Computed values

The reaction O-H* + Si2Cl6 → O-Si(SiCl3)Cl2* + HCl (first ligand exchange; SiCl3 = trichlorosilyl) on Ge(100)-(2×1), with one OH and one H on each dimer, and every OH on the same side of the row (1.28 nm² cell) was studied in transition-state theory on ωB97M-V//r²SCAN+rVV10 with a CCSD(T) cluster correction (remark: r2SCAN+rVV10 missed its lab check on barriers; a barrierless path may exist; a lower path may exist), where its log10 of the rate of crossing the barrier in s⁻¹ (from the gas at 1 Torr, per free site, 200 °C) equals 3.9, its log10 of the rate of crossing the barrier in s⁻¹ (from the gas at 1 Torr, per free site, 300 °C) equals 3.1, its log10 of the rate of crossing the barrier in s⁻¹ (from the gas at 1 Torr, per free site, 400 °C) equals 2.6, its log10 of the rate constant of crossing the barrier in s⁻¹ (from the adsorbed state, 100 °C) equals 7.0, its log10 of the rate constant of crossing the barrier in s⁻¹ (from the adsorbed state, 200 °C) equals 8.1 and its log10 of the rate constant of crossing the barrier in s⁻¹ (from the adsorbed state, 300 °C) equals 8.8.

Within r²SCAN+rVV10, tetragonal (P42/nmc) ZrO2 with Nd on 6.25% of the cation sites and compensating vacancies on 1.56% of the O sites (clamped to the polar phase's (001) plane at 0% biaxial strain, in its own lowest orientation, one quasi-random Zr30Nd2O63 cell) (remark: not checked against measurements) is found to have a mean optical permittivity of 5.01.

Within HSE06, an O vacancy with added S near the interface of amorphous Al2O3 on amorphous InGa3Zn2O8 (0.3 Å into the amorphous InGa3Zn2O8 from interface 1) (remark: one site in one model; the passivant doesn't stay bonded at the defect; its depth differs with its charge) is found to have a net spin moment (charge state +6) of 0.00 μB, a length of the S atom's shortest bond, to O (charge state +6) of 1.489 Å and an intrinsic atomic orbital (IAO) charge of the S atom (charge state +6) of 1.70 e.

a Na adatom on Pt(111) was studied in RPBE (remark: the same calculation in r2SCAN+rVV10 missed its lab check on barriers), where its hopping diffusion barrier in the easiest direction equals 0.025 eV.

a Si vacancy near the interface of nitrided SiO2 on Si(110) (Si side of interface 1, 8.4 Å in, site bound to 4 Si) was studied in TASK (remark: one site in one model; the same calculation in HSE06 missed its lab check), where its transition level above valence band of Si (0/-1) equals 0.61 eV and its transition level above valence band of Si (-1/-2) equals 0.62 eV.

The (Zn_{Al} + Zr_{Al}) complex in aluminum nitride AlN (charge +1, spin 1/2, about Cs symmetry, nucleus: N with 4 Al at 1.89 Å, 2.92 Å from the atom with the most spin, mean of 2 alike) was studied in HSE06, where its principal ¹⁴N hyperfine value (smallest in size) equals 0.01 MHz, its principal ¹⁴N hyperfine value (middle in size) equals 0.05 MHz, its principal ¹⁴N hyperfine value (largest in size) equals 7.84 MHz and its core-polarization part of the isotropic ¹⁴N hyperfine coupling equals -2.48 MHz.

Within RPBE, titanium diffusing along a symmetric Σ3 (111)[1-10] tilt boundary in FCC aluminum (remark: the same calculation in r2SCAN missed its lab check) is found to have a segregation energy from its most stable site in bulk Al (negative if bound) of -0.02 eV.

gaseous YPhCl2 (name: dichloro(phenyl)yttrium) was studied in ωB97M-V//ωB97X-D3(BJ), where its C 2p share of the orbital emptied by vertical ionization equals 68 %, its C 2s share of the orbital emptied by vertical ionization equals 9 %, its Y 4d share of the orbital emptied by vertical ionization equals 9 %, its H 1s share of the orbital emptied by vertical ionization equals 4 %, its share of the orbital emptied by vertical ionization that lies outside the free atoms' occupied shells equals 4 % and its root-mean-square radius of the orbital emptied by vertical ionization equals 1.6 Å.

A suspended 0.65 nm diameter [111]-oriented nanowire of tantalum nitride TaN [Fm-3m, No. 225] (24 atoms/cell, cell formula Ta12N12) was studied in PBEsol on rescaled r²SCAN geometries (remark: partly reconstructed from the ideal cut; functionals differ widely on its moments), where its calculated band gap equals 0.20 eV. In experiments on undoped TaN (NaCl type, Fm-3m), the band gap is 0 eV (a metal, no gap).

Within DD-PBE0 on HSE06 geometries, the (C_{Al} + Si_{Al}) complex in α-Al2O3 (charge +1, spin 1/2, about C3 symmetry, nucleus: Al with 6 O at 1.82 to 2.17 Å, 3.0 Å from the atom with the most spin, mean of 3 alike) (remark: the isotropic part lacks core polarization) is found to have an isotropic ²⁷Al hyperfine coupling a of 5.22 MHz and an axial ²⁷Al hyperfine coupling b (A∥ = a + 2b) of 1.14 MHz.

the wet-etch step in which aqueous F⁻ breaks the Hf-O bond of the HfO2 cluster model Hf(OH)3-OHf(OH)3 (1 M etchant, 2 more waters treated explicitly, bond from the metal to the incoming group forms first) was studied in PBE0-D3(BJ)/SMD//B3LYP-D4 (remark: this method missed its lab check; includes the metal's uptake of water; the metal may hold too few waters; forms with a further bridge, which can be much lower, were left out), where its Gibbs energy of the product complex relative to the separated reactants (25 °C) equals -51.6 kJ/mol.

the Ga_Al substitutional defect near the Al2O3/Al0.25Ga0.75N(0001) interface (0.9 Å from the N-face Al0.25Ga0.75N (000-1) interface (interface 2) into the amorphous Al2O3, bonded to 1 N + 3 O) was studied in HSE06 (remark: one site in one model), where its net spin moment (charge state +1) equals 1 μB, its length of the Ga atom's shortest bond, to O (charge state +1) equals 1.765 Å, its intrinsic atomic orbital (IAO) charge of the Ga atom (charge state +1) equals 1.18 e and its largest Hirshfeld spin of one atom, on N (charge state +1) equals 0.73 μB.

HfCpCl3 adsorbed on Si-terminated HfSi(210) (axes b < c < a) was studied in detailed balance with unit sticking on optB88-vdW//rev-vdW-DF2 (remark: the same calculation in rev-vdW-DF2 missed its lab check on binding energies), where its log10 of the desorption rate constant in s⁻¹ (200 °C) equals -5.7, its log10 of the desorption rate constant in s⁻¹ (300 °C) equals -1.4 and its log10 of the desorption rate constant in s⁻¹ (400 °C) equals 1.5.

Within r2SCAN, an O atom (bonded to 3 Ga; 1.97 Å from the defect) at an O vacancy with one H 3.0 Å away (charge -1; as H on metal; the missing O was bonded to 3 Ga; the metals nearest to the vacant site are Ga at 1.0 Å, Ga at 1.8 Å, Ga at 2.5 Å, Ga at 3.0 Å and Ga at 3.2 Å) in non-crystalline Ga2O3 (remark: such values missed their lab check; a learned potential made the glass; metals trap two of the electrons; includes a lasting rearrangement of the glass) is found to have a quadrupole coupling C_Q of ¹⁷O of 3.64 MHz and a field-gradient asymmetry η of 0.42.

Ga_{P} in gallium phosphide GaP (charge -1, spin 1/2, about Cs symmetry, nucleus: P with 4 Ga at 2.35 to 2.41 Å, 3.78 Å from the atom with the most spin, mean of 2 alike) was studied in r²SCAN on HSE06 geometries, where its net spin on the atom (in its Voronoi cell) equals 0.046 electrons.

Within optB88-vdW//rev-vdW-DF2, Si(CH3)3(OH)/W(110) (remark: the same calculation in rev-vdW-DF2 missed its lab check on binding energies) is found to have a harmonic free energy of adsorption at 10 Pa (200 °C) of 0.15 eV, a harmonic free energy of adsorption at 10 Pa (300 °C) of 0.40 eV and a harmonic free energy of adsorption at 10 Pa (400 °C) of 0.65 eV.

the (11-21)[1-100] symmetric tilt grain boundary in hcp Ru (tension along z (GB normal) at 0 K, ε_xx = ε_yy = 0, 40-site bicrystal, min. width 4.7 Å, inter-GB distance 13 Å, ENCUT = 450 eV, ε_zz referred to the pure bicrystal length, σ_zz > 0 for tension) was studied in RPBE (remark: not fully relaxed), where its normal stress (at 13.5% strain) equals 20.3 GPa and its normal stress (at 15% strain) equals 21.4 GPa.

the aqueous cleavage of the Si-N bond of Si(OH)3-NHSiH3 (a cluster model of silicon nitride) by F⁻ (2 further explicit waters, etchant at 1 mol/L, associative path) was studied in ωB97M-V/SMD//B3LYP-D4 (remark: this method missed its lab check), where its Gibbs energy of the reactant complex relative to the separated reactants (25 °C) equals -0.4 kJ/mol, its Gibbs energy of the first transition state relative to the separated reactants (Si-F forms, 25 °C) equals 11.6 kJ/mol, its Gibbs energy of the first intermediate relative to the separated reactants (adduct, 25 °C) equals 9.8 kJ/mol, its Gibbs energy of the second transition state relative to the separated reactants (H transfer, 25 °C) equals 50.2 kJ/mol, its Gibbs energy of the second intermediate relative to the separated reactants (adduct, 25 °C) equals 48.9 kJ/mol and its Gibbs energy of the third intermediate relative to the separated reactants (adduct, 25 °C) equals 33.6 kJ/mol.

Within r2SCAN, a Ga atom (bonded to 4 O; 2.95 Å from the defect) at interstitial H (charge -1; as a hydroxyl; nearest metals Ga at 2.3 Å, In at 2.8 Å, In at 2.8 Å, In at 2.9 Å and Ga at 2.9 Å) in amorphous multicomponent oxide with In, Ga and Zn cations in a mole ratio of 2:3:1 (remark: not checked against measurements; a learned potential made the glass; metals trap two of the electrons, and in HSE06 such forms are almost never as stable as charge +1; includes a lasting rearrangement of the glass; without the cell's charged background, about 0.2 eV higher per unit of positive charge; with the core hole its sign may differ) is found to have an initial-state Ga 1s binding-energy shift (relative to its element's mean in the defect-free film) of -0.29 eV and an initial-state Ga 1s binding-energy shift (relative to the same atom without the defect) of 0.21 eV.

Within RPBE//r²SCAN+rVV10, the etch step *InF4 + HCl(g) → *InF4-Cl + H (on 1 F) (HCl splitting its H-Cl bond) on bixbyite In2O3(111) with a fluorinated surface holding 10.1 F per nm² (simulation box with 1.78 nm² in-plane area) (remark: not checked against measurements; other bonds change too; the product isn't quite the equation's; the surface has many forms, and lower ones may exist) is found to have a reaction energy (from the separated reactants to the product) of -0.21 eV.

An O atom (bonded to 2 In and 1 Ga; 2.57 Å from the defect) at an O vacancy (charge 0; the missing O was bonded to 1 In and 2 Ga; nearest metals In at 1.2 Å, Ga at 1.6 Å, Ga at 3.2 Å, Ga at 3.3 Å and Ga at 3.4 Å) in amorphous In-Ga-Zn oxide (In:Ga:Zn = 1:4:1) was studied in r2SCAN (remark: such values missed their lab check; a learned potential made the glass; includes a lasting rearrangement of the glass), where its quadrupole coupling C_Q of ¹⁷O equals 5.35 MHz and its field-gradient asymmetry η equals 0.59.

The removal of one surface atom as ZrO2(g) on initially bare ZrN(100) with 9.5 × 10¹⁴ N cm⁻² replaced by O (periodic surface cell, 0.84 nm² in area) was studied in rev-vdW-DF2//r²SCAN+rVV10 (remark: not checked against measurements; an upper bound), where its removal energy (at the easiest site found, with any ligands taken from the surface) equals 8.78 eV.

The reaction Sr(CF3COO)2* → Sr vacancy + Sr(CF3COO)2(g) at a top Sr atom (originally bonded to 7 F) on SrF2(111) (1.29 nm² cell) was studied in rev-vdW-DF2//r²SCAN+rVV10 (remark: not checked against measurements), where its desorption energy of the etch product equals 5.40 eV.

(Mg, Hf)-codoped wurtzite AlN (12.5% and 12.5% of cation sites, respectively) with alternating doped and undoped basal planes (σ = 0, Al36Mg6Hf6N48 cell, uniform +P → layered hexagonal → −P switching) was studied in HSE06 on r²SCAN+rVV10 geometries, where its calculated band gap (at the transition state) equals 2.83 eV.

Zn-alloyed SrHfO3 perovskite with 1 Zn on the Sr sublattice per 8 formula units (at zero stress, Pm phase, pseudocubic a ≤ b ≤ c) was studied in PBEsol (remark: not checked against measurements; includes local shifts around the defects), where its mean polar displacement of Hf along a equals 0.022 Å, its mean polar displacement of Hf along b equals 0.000 Å, its mean polar displacement of Hf along c equals 0.050 Å and its ionic polarization from formal charges equals 13.5 μC/cm².

The recoil ejection of Cu from the surface of initially bare Cu(111), then modified (added Cl: 9.1 per nm²) (kick along the outward normal to the Cu atom, which has 9 Cu-Cu and 3 Cu-Cl bonds to the surface and lies 1.60 Å below the highest atom, 0.66 nm² cell at 0 K) was studied in RPBE on r²SCAN geometries (remark: the same calculation in r2SCAN missed its lab check on differences between elements' cohesive energies), where its frozen-atom removal energy (to take neutral Cu far away with every atom frozen) equals 3.31 eV.

Within HSE06 on r²SCAN geometries, an extra Au atom in organosilicate glass (SiCOH) with one methyl group to each Si (+1 charge state, Fermi level at the middle of the gap, averaged over supercells using the most stable site in each) (remark: not checked against measurements; the glass is a bond-switching model) is found to have a solution energy (against a free Au atom) of 0.33 eV.

a cluster of 2 cobalt atoms on the otherwise adsorbate-free (110) face of rutile TiO2 (lowest-energy isomer identified, without surface reaction) was studied in PBEsol (remark: the same calculation in r2SCAN+rVV10 missed its lab check; an atom lies within the surface; the lowest form lies wholly beneath the top layer; depends on the slab's thickness), where its binding energy per atom against isolated adatoms (positive if bound) equals -0.13 eV, its energy to detach one atom as an isolated adatom equals -0.26 eV, its energy per atom relative to the bulk metal equals 1.88 eV and its binding energy per atom against free atoms (positive if bound) equals 3.94 eV.

Within HSE06, a C vacancy near the SiO2/4H-SiC(1-100) interface (site coordinated to 4 Si in the 4H-SiC layer, at a distance of 3.8 Å from interface 2) (remark: one site in one model; this method missed its lab check) is found to have an isotropic Si-29 hyperfine coupling of the atom with the most spin (charge state -1) of -365.6 MHz.

Within r²SCAN on HSE06 geometries, Cl on C's site next to interstitial F in 4H-SiC [P63mc] (4H polytype, charge +1, spin 1/2, on the hexagonal site of C, about C1 symmetry) is found to have a net spin on all the C atoms of 0.25 electrons, a net spin on all the Cl atoms of 0.02 electrons, a net spin on all the F atoms of 0.01 electrons and a net spin on all the Si atoms of 0.73 electrons.

the gas-phase dissociative ionization e⁻ + Ge(OH)(iPr-amd) → Ge(iPr-amd) + OH⁺ + 2 e⁻ (iPr-amd: N,N'-diisopropylacetamidinato) was studied in ωB97M-V//ωB97X-D3(BJ) (remark: not checked against measurements), where its thermochemical threshold energy at 0 K equals 17.13 eV.

W replacing Ti at the coherent interface between C54-TiSi2(001) and O-terminated α-quartz SiO2(0001) (lowest-energy site, 0.59 nm² per solute atom, 1:1 surface-cell supercell match, 0.1° in-plane twist, strain of -2.9% and -3.4% applied to SiO2, a < b < c) was studied in r2SCAN (remark: an idealized interface, with no sites tried inside the SiO2), where its shortest W-Si distance from the solute equals 2.53 Å, its shortest W-Ti distance from the solute equals 3.13 Å, its Bader charge of the W solute equals 0.11 e and its Voronoi volume of the W solute equals 14.0 Å³.